formula	symmetry	system	theory	remark	result
(2×1)-reconstructed silicon (100) surface with one fluorine atom bonded to each dimer atom	-	one impact of a neutral 15 eV Ar atom, normally incident, offset 0.1 Å from the centre of the widest interatomic gap at the top, straight-line path 1.89 Å from one Si 1.2 Å below the top and 0.15 Å from a second Si 2.5 Å below the top, T_s = 0 K, at maximum projectile force	r2SCAN meta-GGA	not checked against measurements; one trajectory, not a mean	E_pot relative to the resting slab plus the isolated projectile 9.02 eV
L1₂ Al3Sc Σ11 (113)[1-10] symmetric tilt grain boundary with Ru replacing Sc	-	0.9 solutes per nm² of boundary	r2SCAN + Landauer transport	this method missed its lab check on pure metals' clean boundaries; may not be converged	added area-specific resistance vs. the undoped boundary 0 fΩ m²; AR 1.74 fΩ m²; average reflection probability R 49.9 %; G/A (Landauer) 0.2868 ×10¹⁵ S/m²
amorphous In-Zn oxide (In:Zn = 5:1)	-	O atom (bonded to 3 In and 1 Zn at 2.04 to 2.49 Å), defect-free, quenched sample 7	HSE06 on r2SCAN geometries	such values missed their lab check; a learned potential made the glass	¹⁷O quadrupole coupling constant (C_Q) 3.42 MHz
reaction Ru(acac)2(CO)2* → Ru(acac)2(CO)* + CO* on Ru(10-15) precovered with 4.1 CH3 per nm²	-	1.69 nm² cell, acac: acetylacetonate	RPBE//rev-vdW-DF2	any barrier to entering the layer is left out	saddle-point energy with respect to the gaseous reactant 1.54 eV
vapor-phase ligand metathesis of TaH3Br2 with BH3 giving TaH4Br and BH2Br	-	-	ωB97M-V//ωB97X-D3(BJ)	not checked against measurements	heat of reaction ΔH at 298 K 110.7 kJ/mol; reaction Gibbs energy Δ_rG at 100 °C and 1 bar 103.6 kJ/mol; reaction Gibbs energy Δ_rG at 200 °C and 1 bar 101.4 kJ/mol; reaction Gibbs energy Δ_rG at 300 °C and 1 bar 99.0 kJ/mol; reaction Gibbs energy Δ_rG at 400 °C and 1 bar 96.6 kJ/mol
Cd-doped GaP (F-43m, 3.9×10²⁰ cm⁻³, 1.56% of Ga sites substituted)	-	periodic dopants in charge state q = 0, undoped lattice parameters from r2SCAN, w/o SOC	LAK on r2SCAN geometries	not checked against measurements	change in VBM energy due to doping, with the host atom cores as reference 0.097 eV; remaining spectral weight at the top of the valence band 86 %; cadmium character of the valence band edge 3.4 %; change in CBM energy due to doping, with the host atom cores as reference 0.031 eV; unfolded spectral weight of the conduction band minimum 98 %; Cd character at the bottom of the conduction band 0.4 %
initially bare Ir(100), after adsorbing 20.4 O per nm²	-	reaction H2O(g) → O(surface) + H2(g), 1.18 nm² cell	RPBE//r2SCAN+rVV10	r2SCAN+rVV10 missed its lab check; a rebuilt layer, which a real surface needn't reach; r2SCAN+rVV10's magnetism here may be an artefact; this coverage is unstable against its neighbours, or a lower structure was missed	average reaction energy from zero to this coverage 1.50 eV
bare Pt(111)	-	C atom (in C6H5CoO; bonded to H, 2 C and Co; one of 5 alike) of the adsorbed product of the step CoCp(CO)2 → Co(C5H5)(CO)* + CO*, coverage 0.94 per nm²	r2SCAN on r2SCAN+rVV10 geometries	not fully relaxed in its magnetic state; the product may have lower forms	atoms-in-molecules (AIM) charge on C in the ground state -0.13 e; final-state partial charge on C from Bader analysis, including the charge of the core hole -1.24 e; Bader electrons gained by the adsorbate upon core-hole creation (overestimates the charge transfer) 0.84; range of initial-state C 1s core-level shifts among like atoms (max − min) 0.15 eV
OH-terminated 4H-SiC(0001) (one OH per surface Si atom)	-	band of the torsion of OH bonded to Si (mixed with the bend of OH bonded to Hf and Si; one mode per cell) at the reacting site after the step O-H* + HfCl4 → O-HfCl3* + HCl, slab model with a cell area of 1.0 nm²	DFT (PBEsol)	not checked against measurements; an idealized termination; the product may have lower forms	absolute IR intensity A per cell (E-field perpendicular to the surface) 0.4 km/mol
Zn-doped polar orthorhombic ZrO2 (Pca2₁) with Zn on 3.12% of cation sites and charge-compensating vacancies on 1.56% of O sites	-	coherent with the (001) plane of the polar phase at -2% biaxial strain, in its own most stable orientation, one SQS supercell (Zr31ZnO63)	DFT (PBEsol)	not checked against measurements	calculated band-gap energy (counting any defect levels) 3.5 eV
rutile (TiO2)	-	Al_Ti-F_O associate, charge +1, spin 1/2, about C1 symmetry, nucleus: O with 1 Al at 1.94 Å and 2 Ti at 2.16 to 2.17 Å, with the most spin	HSE06 hybrid DFT	-	p-orbital spin population in the atom's PAW sphere 0.706 electrons
monoclinic HfO2	-	C_O-La_Hf associate, charge +3, at a 3-fold site of O, C1 symmetry, local vibrational mode: the highest of 3, mainly a stretch of O-C	PBEsol at r2SCAN's lattice	its lab check passed, but had no case like this	harmonic vibrational wavenumber 1301 cm⁻¹
interstitial O near the interface of SiO2 on the polar faces of Al0.25Ga0.75N	-	0.3 Å into the amorphous SiO2 from interface 2, the N face, (000-1), of Al0.25Ga0.75N against SiO2, bonded to 1 Ga + 1 O + 1 Si at charge +2, bonded to 1 Ga + 1 Si at charge -2	HSE06 hybrid DFT	one site in one model; the defect moves or rebonds away from this site; not converged with the cell's size; an unsure charge correction; its depth differs with its charge; this method missed its lab check; includes rebonding	mass-weighted displacement ΔQ between charge states 0 and -2 23.2 amu^½ Å
amorphous In-Ga-O with In:Ga = 3:1	-	O atom (neighbours Ga at 1.93 Å (which has 5 O), In at 2.12 Å (6 O), In at 2.16 Å (6 O), In at 2.33 Å (5 O); 2.7 Å from the defect) at an O vacancy holding one H (charge +1; as H on metal; the missing O was bonded to 3 In and 1 Ga; nearest metals In at 2.1 Å, Ga at 2.2 Å, In at 2.2 Å, In at 2.5 Å and In at 3.4 Å)	HSE06 on r2SCAN geometries	such values missed their lab check; a learned potential made the glass	¹⁷O quadrupole coupling constant (C_Q) 1.99 MHz; η_Q 0.20
MgAl2O4 spinel	-	Re_Al, chemical potentials referenced to the elemental phases	HSE06 hybrid DFT	a hybrid suits this metal reservoir poorly; not checked against measurements	ΔH_f (E_F = E_VBM + E_g/2) 5.87 eV; most stable charge state with the Fermi level at midgap 1 e; formation energy (charge +3, Fermi level at VBM) -0.22 eV; formation energy (charge +2, Fermi level at VBM) 0.58 eV; formation energy (charge +1, Fermi level at VBM) 2.27 eV; formation energy (charge 0, Fermi level at VBM) 6.89 eV
hexagonal La2O3	P-3m1	Ge on La's site, net spin 1 μB at charge 0 and 0 μB at charge -1, in a metastable form at charge -1	r2SCAN meta-GGA	one charge is never the lowest (negative U)	mass-weighted displacement ΔQ between charge states 0 and -1 4.50 amu^½ Å; largest atomic displacement between the 0 and -1 charge states 0.58 Å